With r2SCAN+rVV10, we obtain for orthorhombic Sr$_{2}$HgSbP in Cmc2$_{1}$ an a-axis hole effective mass of 0.18 m0, a c-axis hole effective mass of 1.3 m0 and a hole effective mass along the b axis of 2.1 m0.
Calculations on rhombohedral LaAc$_{3}$S$_{6}$ in R$\bar{3}$ with r2SCAN+rVV10 yield a mean atomic volume of 32 Å^3/atom.
Calculations on rhombohedral TlIF$_{6}$ in R$\bar{3}$m with r2SCAN shifted to the HSE06 gap yield a refractive index at 589 nm (E ⊥ c) of 1.83 and a c-axis refractive index at 589 nm of 1.81.
Calculations on trigonal NaMgSbCl$_{6}$ in P$\bar{3}$1c with r2SCAN+rVV10 yield an antimony 5s occupation number per atom of 2.0, a centre of gravity of the occupied Sb 5s states with respect to the top of the valence band of -6.88 eV, an antimony 5p occupation number per atom of 1.9, a chlorine 3p occupation number per atom of 5.6 and a centre of gravity of the occupied Cl 3p states with respect to the top of the valence band of -2.34 eV.
Calculations on cubic Nb$_{3}$Fe in Pm$\bar{3}$n with r²SCAN yield an electronic density of states at the Fermi level N(E$_{F}$) of 0.77 per eV per atom.
Calculations on trigonal SrCrReO$_{6}$ in P312 with r2SCAN+U yield an avg. spin mag. moment per Cr (own + induced) of 3 μ_B.
Calculations on hexagonal SrFe$_{3}$Ge$_{2}$ in P6$_{3}$/mmc with r²SCAN yield an elastic modulus c$_{11}$ of 164 GPa, an elastic modulus c$_{12}$ of 73.6 GPa, an elastic modulus c$_{13}$ of 31.4 GPa, an elastic modulus c$_{33}$ of 137 GPa and an elastic modulus c$_{44}$ of 48.1 GPa.
With r²SCAN, we obtain for La2PdAl2 in C2/m an aluminum 3p occupation number per atom of 2.1 and a band center ε_3p − E$_{F}$ of occupied Al states of -1.95 eV.
Calculations on trigonal Ba$_{6}$Sr$_{10}$Ca in P$\bar{3}$1m with r²SCAN yield an avg. Bader vol. (Ba) of 54.6 Å³, an avg. Bader vol. (Sr) of 60.6 Å³ and an avg. Bader vol. (Ca) of 79.9 Å³.
Calculations on rhombohedral CdO in R3m with r2SCAN+SOC yield a r2SCAN+SOC band gap of 0.10 eV. As measured, CdO (Fm-3m) has an optical gap of 2.1 eV (mostly optical gaps, may exceed electronic gap).
With r²SCAN, we obtain for tetragonal MgTi$_{2}$In$_{2}$ in P4/mbm a formation energy of 0.0 eV atom⁻¹.
Calculations on monoclinic HfSeS in P2$_{1}$/m with r2SCAN+rVV10 yield a mean atomic volume of 24 Å^3/atom.
Calculations on NiPdAu2O4 in C2/m with r2SCAN+U yield a magnetic moment of 0.0 Bohr magnetons per atom.
With r2SCAN+rVV10, we obtain for tetragonal Sr$_{2}$AgAu$_{3}$Sb$_{4}$ in P$\bar{4}$m2 an interband contribution to ε$_{2}$ at 3 eV of 14 and an interband contribution to ε$_{2}$ at 5 eV of 6.2.
With r²SCAN, we obtain for trigonal BiNb$_{6}$S$_{8}$ in P$\bar{3}$ a magnetic moment of 0.0 Bohr magnetons per atom.
With r2SCAN+rVV10 shifted to the HSE06 gap, we obtain for orthorhombic CH$_{2}$N$_{5}$Rb in Pnma a n (E ∥ a, λ = 589 nm) of 1.51, a refractive index along the b axis at 589 nm of 1.78 and a c-axis refractive index at 589 nm of 1.79.
Calculations on Cs2SrZn2S4 in C2/m with HSE yield a computed smallest direct gap of 3.49 eV and a computed E$_{gap}$ with SO coupling of 3.48 eV.
Calculations on triclinic C$_{13}$H$_{16}$O$_{2}$ in P$\bar{1}$ with r2SCAN+rVV10 yield an avg. Bader charge (C) of 0.14 e, an avg. Bader charge (H) of 0.02 e and an avg. Bader charge (O) of -1.09 e.
With r²SCAN, we obtain for TiMnNi2Ir2Al2 in P-4m2 an electronic density of states at the Fermi level N(E$_{F}$) of 0.39 per eV per atom.
With r²SCAN, we obtain for orthorhombic CaGa$_{2}$Al in Cmcm an electronic density of states at the Fermi level N(E$_{F}$) of 0.34 per eV per atom.
With r²SCAN, we obtain for orthorhombic Zr$_{3}$CuO in Cmcm a plasma energy of 3.02 eV, a root-mean-square Fermi velocity of 2.79 ×10⁵ m/s, a ρλ of 17.1 ×10⁻¹⁶ Ω m², a lowest Drude plasma frequency of 2.09 eV, a maximum plasma frequency of 4.16 eV and a figure of merit ρλ along the optimal transport axis of 9.73 ×10⁻¹⁶ Ω m².
Calculations on monoclinic CaMnCl₆ in C2 with r2SCAN+U+rVV10 yield an in-plane m$_{e}$* of 2.8 m0, an electron DOS mass m$_{de}$ of 1.7 m0, a conduction band effective density of states N$_{c}$ at 300 K of 5.3e+19 cm⁻³, a CB1–CB2 separation within the CBM spin channel of 0.21 eV, a spin splitting between the conduction band edges of 1.89 eV and a valence-band hole effective mass of 3.8 m0.
With r²SCAN, we obtain for CsPbSbBr6 in P312 a r2SCAN band gap without spin-orbit coupling of 3.10 eV.
Calculations on Ac6OsO12 in R-3 with r²SCAN yield a magnetic moment at the Os site of 0.91 μ_B.
With r2SCAN+SOC, we obtain for C4H12F6N10Si in P-1 a spin splitting of the valence band of 0.00 meV, a valence-band linear Rashba/Dresselhaus spin-splitting coefficient of 0.00 eV Å, a SOC-induced conduction-band spin splitting of 0.00 meV and a linear spin-splitting coefficient of the conduction band of 0.00 eV Å.
Calculations on the 121Sb nuclear gamma resonance (NGR) spectrum of cubic Sb$_{5}$Se$_{8}$ in F$\bar{4}$3m with r2SCAN+rVV10 yield a mean IS (vs. InSb) of -6.49 mm/s.
Calculations on cubic MgCr$_{2}$S$_{4}$ in Fd$\bar{3}$m with r2SCAN+SOC yield a m$_{orb}$(Cr) for M ∥ a of -0.019 μ_B.
With r²SCAN, we obtain for LaPd2InGa2 in P-3m1 a main component V$_{zz}$ of the EFG tensor at Ga of 2.64 ×10²¹ V/m², an EFG asymmetry parameter η at the Ga site of 0.00, a Ga quadrupolar coupling constant C$_{Q}$ (absolute value) of 10.9 MHz and a maximum gallium nuclear quadrupole resonance (NQR) frequency of 5.47 MHz.
Calculations on monoclinic Na$_{3}$LiCrSbO$_{6}$ in C2 with r2SCAN+U yield a largest sphere-integrated spin magnetic moment of 2.47 μ_B.
With r2SCAN+U, we obtain for Ra2NiF6 in I4/mmm a nickel 3d occupation number per atom of 8.2, a centre of gravity of the occupied Ni 3d states with respect to the top of the valence band of -1.60 eV, a fluorine 2p occupation number per atom of 5.8 and a centre of gravity of the occupied F 2p states with respect to the top of the valence band of -1.98 eV.
With r²SCAN, we obtain for monoclinic La$_{3}$Zn$_{2}$Ge$_{4}$ in C2/m a mean atomic volume of 23 Å^3/atom.
With r²SCAN, we obtain for tetragonal Ti$_{5}$Mn$_{4}$Al in P4/mmm a magnetic moment of 0.2 Bohr magnetons per atom.